Hf2NbRu2Cu (P4mm, no. 99) | r²SCAN | formation energy per atom: -0.47 eV/atom